Relaxed structures from a DFT study of these cases:
- tricarbonyl(trimethylenemethane)ruthenium adsorbed on a full inhibitor layer of (dimethylamino)dimethyl(3,3,3-trifluoropropyl)silane (bound by SiMe2(C2H4CF3)(NMe2) + H* → SiC5H10F3* + C2H7N; 2.1 per nm²) on amorphous SiO2 with 4.1 OH per nm²
- the reaction O-H* + Ru(tmm)(CO)3 → O-Ru(CO)3(tmm·H)* (Ru(tmm)(CO)3 = tricarbonyl(trimethylenemethane)ruthenium) at a full inhibitor layer of (dimethylamino)dimethyl(3,3,3-trifluoropropyl)silane (bound by SiMe2(C2H4CF3)(NMe2) + H* → SiC5H10F3* + C2H7N; 2.1 per nm²) on amorphous SiO2 with 4.1 OH per nm²
- tricarbonyl(trimethylenemethane)ruthenium adsorbed on a full inhibitor layer of (dimethylamino)dimethyl(3,3,3-trifluoropropyl)silane (bound by SiMe2(C2H4CF3)(NMe2) + H* → SiC5H10F3* + C2H7N; 2.1 per nm²), less one molecule per cell, on amorphous SiO2 with 4.1 OH per nm²
- the reaction O-H* + Ru(tmm)(CO)3 → O-Ru(CO)3(tmm·H)* (Ru(tmm)(CO)3 = tricarbonyl(trimethylenemethane)ruthenium) at a full inhibitor layer of (dimethylamino)dimethyl(3,3,3-trifluoropropyl)silane (bound by SiMe2(C2H4CF3)(NMe2) + H* → SiC5H10F3* + C2H7N; 2.1 per nm²), less one molecule per cell, on amorphous SiO2 with 4.1 OH per nm²
- the reaction Ru(tmm)(CO)3 → Ru(tmm)(CO)2* + CO (Ru(tmm)(CO)3 = tricarbonyl(trimethylenemethane)ruthenium) at a full inhibitor layer of (dimethylamino)dimethyl(3,3,3-trifluoropropyl)silane (bound by SiMe2(C2H4CF3)(NMe2) + H* → SiC5H10F3* + C2H7N; 2.1 per nm²), less one molecule per cell, on amorphous SiO2 with 4.1 OH per nm²

They can include metastable forms and reference structures, such as a clean host or a free molecule. Learned potentials proposed many of the starting structures, and made any amorphous part.

A slab (C17F6H36O63RuSi31), relaxed in r2SCAN+rVV10 with the first 34 atoms held:
154
Lattice="12.0481 0 0 -0.1842 12.0409 0 0 0 27.5" pbc="T T F"
H 6.495 8.504 6
H 1.397 2.37 6.221
H 5.891 4.253 6.189
H 11.44 11.547 6.235
O 0.269 11.591 6.618
O 0.771 2.226 6.933
O 8.161 3.645 7.092
H 10.633 4.226 7.212
Si 6.606 3.958 7.436
Si 6.571 8.685 7.449
Si 0.771 0.764 7.654
O 7.192 10.182 7.743
H 2.94 4.14 7.884
Si 9.444 3.98 8.027
O 5.941 2.668 8.148
O 7.549 7.546 8.092
O 5.076 8.57 8.086
O 2.237 0.405 8.21
O 6.488 5.182 8.481
O 9.145 0.083 8.704
O 11.695 0.874 8.784
O 9.067 5.368 8.81
O 3.884 10.753 8.875
O 9.703 2.679 8.951
Si 7.654 6.183 8.968
Si 7.948 10.878 9
Si 3.326 0.06 9.347
Si 10.2 1.178 9.301
Si 4.285 9.267 9.312
O 8.806 9.659 9.647
O 2.968 8.441 9.835
O 6.863 11.426 10.101
O 5.329 9.28 10.562
O 2.308 11.819 10.685
Si 3.022 4.301 9.334
O 3.008 5.895 9.478
O 4.474 1.166 9.663
Si 5.37 2.515 9.668
O 4.393 3.75 9.99
O 1.815 3.601 10.163
O 7.32 6.458 10.523
Si 2.847 7.028 10.589
O 6.561 2.632 10.784
O 10.344 1.075 10.899
Si 9.186 9.48 11.219
O 1.411 6.796 11.312
O 10.66 10.037 11.48
O 11.748 3.248 11.553
O 4.135 7.041 11.587
Si 1.317 3.316 11.68
O 9.011 7.97 11.744
Si 7.081 11.491 11.707
Si 10.499 2.308 11.933
O 9.078 3.146 11.867
Si 4.97 8.408 11.925
O 7.974 0.851 12.017
Si 7.606 2.414 12.007
Si 7.668 7.084 11.968
Si 2.014 0.295 12.135
O 8.144 10.346 12.109
O 1.987 1.931 12.226
O 0.31 11.856 12.318
O 6.41 7.971 12.517
O 1.682 4.578 12.663
O 5.833 11.366 12.719
Si 1.15 6.125 12.775
Si 11.451 10.612 12.765
O 3.991 9.255 12.885
O 7.957 5.954 13.064
O 0.339 9.38 13.219
O 2.732 11.598 13.253
O 10.802 1.771 13.416
O 11.683 6.138 13.364
O 7.075 2.756 13.494
H 5.204 5.641 13.544
H 9.331 3.872 13.614
O 1.916 7.171 13.773
O 10.418 11.21 13.886
Si 3.365 10.286 13.975
H 7.832 10.153 14.137
Si 1.135 8.508 14.333
H 4.853 4.153 14.421
Si 5.944 11.311 14.386
Si 10.278 0.666 14.477
O 9.323 4.239 14.508
C 4.821 5.243 14.485
Si 8.557 5.673 14.549
H 3.775 5.552 14.553
O 8.738 0.986 14.738
O 7.153 10.329 14.797
F 3.52 1.936 14.945
Si 7.375 1.872 14.864
Si 11.266 6.549 14.918
O 9.668 6.798 14.935
O 2.27 9.506 14.896
O 4.547 10.742 14.949
O 6.217 0.764 14.962
H 1.437 3.463 15.193
O -0.015 7.946 15.32
H 5.889 8.255 15.336
O 7.415 5.61 15.67
F 1.766 0.958 15.767
O 11.046 0.87 15.901
H 12.012 0.896 15.923
O 11.744 5.418 15.939
Si 5.782 5.873 15.947
C 2.682 1.978 15.992
C 2.012 3.315 16.112
H 2.83 4.041 16.093
O 7.304 2.771 16.185
H 7.683 3.657 16.153
C 5.542 7.69 16.203
H 4.488 7.935 16.361
H 2.504 6.441 16.641
F 3.364 1.619 17.079
H 6.1 8.068 17.063
H 11.892 10.143 17.124
H 5.278 3.822 17.194
H 0.313 2.788 17.368
C 1.145 3.501 17.355
Si 0.46 5.247 17.409
C 5.332 4.881 17.464
C 1.846 6.486 17.513
H 1.451 7.502 17.582
O 7.232 11.293 17.57
C 8.325 11.65 17.604
H 4.323 5.189 17.757
C 11.124 10.203 17.889
Ru 10.27 0.17 17.964
H 10.454 9.355 17.958
H 1.106 0.105 18.149
H 1.736 3.313 18.257
H 7.273 4.667 18.437
H 2.451 6.318 18.408
C 9.654 1.838 18.563
H 10.415 4.864 18.676
C 6.273 5.047 18.655
H 10.931 6.556 18.749
C 11.281 5.52 18.767
C 0.294 0.131 18.868
O 9.227 2.808 19.02
H 6.373 6.093 18.956
C 11.364 11.001 19.044
F 5.676 2.975 19.635
H 0.428 0.799 19.709
H 11.73 5.343 19.747
C 5.785 4.295 19.865
C 10.19 11.215 19.86
H 9.488 10.397 19.978
F 4.559 4.724 20.259
C 0.78 8.393 20.507
H 10.269 11.88 20.712
F 6.609 4.453 20.917
O -0.005 8.474 21.31

A slab (C16F6H36O62RuSi31), relaxed in r2SCAN+rVV10 with the first 34 atoms held:
152
Lattice="12.0481 0 0 -0.1842 12.0409 0 0 0 27.5" pbc="T T F"
H 6.495 8.504 6
H 1.397 2.37 6.221
H 5.891 4.253 6.189
H 11.44 11.547 6.235
O 0.269 11.591 6.618
O 0.771 2.226 6.933
O 8.161 3.645 7.092
H 10.633 4.226 7.212
Si 6.606 3.958 7.436
Si 6.571 8.685 7.449
Si 0.771 0.764 7.654
O 7.192 10.182 7.743
H 2.94 4.14 7.884
Si 9.444 3.98 8.027
O 5.941 2.668 8.148
O 7.549 7.546 8.092
O 5.076 8.57 8.086
O 2.237 0.405 8.21
O 6.488 5.182 8.481
O 9.145 0.083 8.704
O 11.695 0.874 8.784
O 9.067 5.368 8.81
O 3.884 10.753 8.875
O 9.703 2.679 8.951
Si 7.654 6.183 8.968
Si 7.948 10.878 9
Si 3.326 0.06 9.347
Si 10.2 1.178 9.301
Si 4.285 9.267 9.312
O 8.806 9.659 9.647
O 2.968 8.441 9.835
O 6.863 11.426 10.101
O 5.329 9.28 10.562
O 2.308 11.819 10.685
Si 3.022 4.301 9.334
O 3.009 5.895 9.477
O 4.474 1.165 9.662
Si 5.37 2.514 9.668
O 4.393 3.75 9.99
O 1.815 3.601 10.162
O 7.32 6.458 10.524
Si 2.847 7.027 10.588
O 6.561 2.629 10.784
O 10.343 1.076 10.899
Si 9.185 9.479 11.219
O 1.41 6.796 11.309
O 10.658 10.037 11.484
O 11.746 3.249 11.551
O 4.135 7.041 11.586
Si 1.316 3.315 11.678
O 9.011 7.969 11.743
Si 7.08 11.491 11.707
Si 10.498 2.309 11.933
O 9.077 3.146 11.868
Si 4.969 8.408 11.925
O 7.976 0.85 12.019
Si 7.605 2.412 12.008
Si 7.667 7.083 11.968
Si 2.012 0.295 12.135
O 8.14 10.344 12.108
O 1.985 1.93 12.224
O 0.309 11.854 12.319
O 6.41 7.971 12.517
O 1.681 4.578 12.661
O 5.83 11.37 12.718
Si 1.15 6.124 12.772
Si 11.448 10.613 12.768
O 3.991 9.255 12.884
O 7.957 5.955 13.065
O 0.334 9.38 13.226
O 2.73 11.597 13.253
O 10.802 1.773 13.416
O 11.682 6.139 13.36
O 7.073 2.754 13.495
H 5.194 5.64 13.541
H 9.327 3.87 13.617
O 1.917 7.171 13.77
O 10.416 11.213 13.889
Si 3.364 10.285 13.974
H 7.825 10.146 14.122
Si 1.135 8.506 14.335
H 4.854 4.152 14.421
Si 5.943 11.311 14.385
Si 10.279 0.669 14.48
O 9.317 4.237 14.511
C 4.817 5.241 14.484
H 3.771 5.546 14.557
Si 8.555 5.673 14.551
O 8.74 0.993 14.745
O 7.154 10.329 14.789
Si 7.374 1.873 14.868
F 3.514 1.955 14.93
Si 11.267 6.544 14.915
O 9.67 6.795 14.937
O 2.271 9.504 14.896
O 4.546 10.742 14.948
O 6.219 0.761 14.966
H 1.414 3.453 15.191
O -0.011 7.938 15.324
H 5.9 8.259 15.331
O 7.412 5.615 15.671
F 1.781 0.953 15.768
O 11.054 0.876 15.901
H 12.02 0.896 15.916
O 11.748 5.405 15.927
Si 5.778 5.878 15.943
C 2.684 1.986 15.983
C 1.994 3.313 16.108
H 2.8 4.052 16.087
O 7.294 2.776 16.185
H 7.672 3.662 16.152
C 5.533 7.695 16.191
H 4.475 7.939 16.322
H 2.459 6.466 16.749
F 3.381 1.639 17.066
H 6.069 8.076 17.063
H -0.079 10.17 17.054
H 5.258 3.834 17.197
H 0.306 2.754 17.364
C 1.127 3.48 17.353
Si 0.412 5.213 17.419
C 5.323 4.892 17.464
C 1.774 6.472 17.602
O 7.274 11.197 17.576
C 8.362 11.574 17.598
H 1.358 7.48 17.683
H 4.316 5.21 17.758
C 11.202 10.185 17.822
H 10.556 9.317 17.865
Ru 10.299 0.12 17.956
H 1.135 0.123 18.133
H 1.721 3.296 18.254
H 7.263 4.665 18.433
H 2.358 6.284 18.507
C 9.648 1.756 18.607
H 10.322 4.779 18.583
C 6.266 5.052 18.654
C 11.178 5.437 18.733
H 10.822 6.471 18.733
C 0.325 0.108 18.854
H 6.374 6.098 18.954
C 11.426 10.953 19
O 9.202 2.702 19.094
F 5.659 2.983 19.634
H 0.445 0.757 19.713
H 11.582 5.23 19.727
C 10.248 11.117 19.822
C 5.775 4.303 19.864
H 9.565 10.281 19.917
F 4.552 4.738 20.258
H 10.313 11.759 20.693
F 6.6 4.458 20.915
